Within DFT-r2SCAN, Sr2RhSi [Amm2, no. 38] is found to have a 4d-projected local density of states at the Fermi level per eV per strontium atom of 0.31, a 4d-projected local density of states at the Fermi level per eV per rhodium atom of 0.46 and a 3p-projected local density of states at the Fermi level per eV per silicon atom of 0.49. Pt5Cu3 [R-3m, no. 166] was studied in DFT-r2SCAN, where its 5d-projected local density of states at the Fermi level per eV per platinum atom equals 0.62 and its 3d-projected local density of states at the Fermi level per eV per copper atom equals 0.14. WNi4Ir [F-43m, no. 216] was studied in DFT-r2SCAN, where its 5d-projected local density of states at the Fermi level per eV per tungsten atom equals 0.70, its 3d-projected local density of states at the Fermi level per eV per nickel atom equals 0.78 and its 5d-projected local density of states at the Fermi level per eV per iridium atom equals 0.87. Within DFT-r2SCAN, Rb2AgHgF6 [Fm-3m, no. 225] is found to have a 4d-projected local density of states at the Fermi level per eV per silver atom of 1.09, a 5d-projected local density of states at the Fermi level per eV per mercury atom of 0.16 and a 2p-projected local density of states at the Fermi level per eV per fluorine atom of 0.15. Within r2SCAN+rVV10, BaBi2CuS4 [Cmcm, no. 63] is found to have a 5d-projected local density of states at the Fermi level per eV per barium atom of 0.041, a 6s-projected local density of states at the Fermi level per eV per bismuth atom of 0.003, a 6p-projected local density of states at the Fermi level per eV per bismuth atom of 0.42, a 3d-projected local density of states at the Fermi level per eV per copper atom of 0.008 and a 3p-projected local density of states at the Fermi level per eV per sulfur atom of 0.049. Within DFT-r2SCAN, BaNi2Cu [R3m, no. 160] is found to have a 5d-projected local density of states at the Fermi level per eV per barium atom of 0.29, a 3d-projected local density of states at the Fermi level per eV per nickel atom of 0.74 and a 3d-projected local density of states at the Fermi level per eV per copper atom of 0.12. Cs6TaP4 [P6_3mc, no. 186] was studied in r2SCAN+rVV10, where its 5d-projected local density of states at the Fermi level per eV per tantalum atom equals 0.027 and its 3p-projected local density of states at the Fermi level per eV per phosphorus atom equals 1.64. MgPd3Ga [Cmcm, no. 63] was studied in DFT-r2SCAN, where its 4d-projected local density of states at the Fermi level per eV per palladium atom equals 0.27, its 4s-projected local density of states at the Fermi level per eV per gallium atom equals 0.066 and its 4p-projected local density of states at the Fermi level per eV per gallium atom equals 0.54. Within DFT-r2SCAN, V3CrPt12 [P4/mmm, no. 123] is found to have a 3d-projected local density of states at the Fermi level per eV per vanadium atom of 1.46, a 3d-projected local density of states at the Fermi level per eV per chromium atom of 0.96 and a 5d-projected local density of states at the Fermi level per eV per platinum atom of 0.79. LuRuH4 [Ama2, no. 40] was studied in DFT-r2SCAN, where its 5d-projected local density of states at the Fermi level per eV per lutetium atom equals 0.22, its 4f-projected local density of states at the Fermi level per eV per lutetium atom equals 0.001, its 4d-projected local density of states at the Fermi level per eV per ruthenium atom equals 0.27 and its 1s-projected local density of states at the Fermi level per eV per hydrogen atom equals 0.017. Within DFT-r2SCAN, Hf6Ru5Ir [Immm, no. 71] is found to have a 5d-projected local density of states at the Fermi level per eV per hafnium atom of 0.27, a 4d-projected local density of states at the Fermi level per eV per ruthenium atom of 0.37 and a 5d-projected local density of states at the Fermi level per eV per iridium atom of 0.46. Within r2SCAN+rVV10, Fr2NaYbI6 [Fm-3m, no. 225] is found to have a 5d-projected local density of states at the Fermi level per eV per ytterbium atom of 0.008, a 4f-projected local density of states at the Fermi level per eV per ytterbium atom of 2.91 and a 5p-projected local density of states at the Fermi level per eV per iodine atom of 0.66. Within DFT-r2SCAN, Y6Rh5Au [Cmmm, no. 65] is found to have a 4d-projected local density of states at the Fermi level per eV per yttrium atom of 0.40, a 4d-projected local density of states at the Fermi level per eV per rhodium atom of 0.50 and a 5d-projected local density of states at the Fermi level per eV per gold atom of 0.091. Within DFT-r2SCAN, ZrNiIn2 [Cmcm, no. 63] is found to have a 4d-projected local density of states at the Fermi level per eV per zirconium atom of 0.91, a 3d-projected local density of states at the Fermi level per eV per nickel atom of 0.40, a 5s-projected local density of states at the Fermi level per eV per indium atom of 0.024 and a 5p-projected local density of states at the Fermi level per eV per indium atom of 0.15. ZrFeNi [Imma, no. 74] was studied in DFT-r2SCAN, where its 4d-projected local density of states at the Fermi level per eV per zirconium atom equals 0.95, its 3d-projected local density of states at the Fermi level per eV per iron atom equals 0.81 and its 3d-projected local density of states at the Fermi level per eV per nickel atom equals 0.67. Nb2FeSi3 [P6_3/mmc, no. 194] was studied in DFT-r2SCAN, where its 4d-projected local density of states at the Fermi level per eV per niobium atom equals 0.49, its 3d-projected local density of states at the Fermi level per eV per iron atom equals 0.70 and its 3p-projected local density of states at the Fermi level per eV per silicon atom equals 0.066. NiCu [I4_1/amd, no. 141] was studied in DFT-r2SCAN, where its 3d-projected local density of states at the Fermi level per eV per nickel atom equals 1.70 and its 3d-projected local density of states at the Fermi level per eV per copper atom equals 0.23. Within DFT-r2SCAN, Y2Pd3ZnSn4 [P-4m2, no. 115] is found to have a 4d-projected local density of states at the Fermi level per eV per yttrium atom of 0.60, a 4d-projected local density of states at the Fermi level per eV per palladium atom of 0.19, a 3d-projected local density of states at the Fermi level per eV per zinc atom of 0.011, a 5s-projected local density of states at the Fermi level per eV per tin atom of 0.062 and a 5p-projected local density of states at the Fermi level per eV per tin atom of 0.36. Within DFT-r2SCAN, CuMgInF6 [P4_2nm, no. 102] is found to have a 3d-projected local density of states at the Fermi level per eV per copper atom of 0.84, a 5s-projected local density of states at the Fermi level per eV per indium atom of 0.009, a 5p-projected local density of states at the Fermi level per eV per indium atom of 0.002 and a 2p-projected local density of states at the Fermi level per eV per fluorine atom of 0.009. Mn2FeNi [I-4m2, no. 119] was studied in DFT-r2SCAN, where its 3d-projected local density of states at the Fermi level per eV per manganese atom equals 0.42, its 3d-projected local density of states at the Fermi level per eV per iron atom equals 0.58 and its 3d-projected local density of states at the Fermi level per eV per nickel atom equals 0.46. La4S7 [I-42m, no. 121] was studied in DFT-r2SCAN, where its 5d-projected local density of states at the Fermi level per eV per lanthanum atom equals 0.017, its 4f-projected local density of states at the Fermi level per eV per lanthanum atom equals 0.013 and its 3p-projected local density of states at the Fermi level per eV per sulfur atom equals 0.12. Within DFT-r2SCAN, Hf6NiSn2 [P-62m, no. 189] is found to have a 5d-projected local density of states at the Fermi level per eV per hafnium atom of 0.76, a 3d-projected local density of states at the Fermi level per eV per nickel atom of 0.35, a 5s-projected local density of states at the Fermi level per eV per tin atom of 0.009 and a 5p-projected local density of states at the Fermi level per eV per tin atom of 0.19. Sr2PdAmO6 [P21/c] was studied in DFT-r2SCAN, where its 4d-projected local density of states at the Fermi level per eV per strontium atom equals 0.001, its 4d-projected local density of states at the Fermi level per eV per palladium atom equals 0.055, its 6d-projected local density of states at the Fermi level per eV per americium atom equals 0.002, its 5f-projected local density of states at the Fermi level per eV per americium atom equals 0.20 and its 2p-projected local density of states at the Fermi level per eV per oxygen atom equals 0.014. Within DFT-r2SCAN, Li2Sr3 [P4_2/mnm, no. 136] is found to have a 4d-projected local density of states at the Fermi level per eV per strontium atom of 0.82.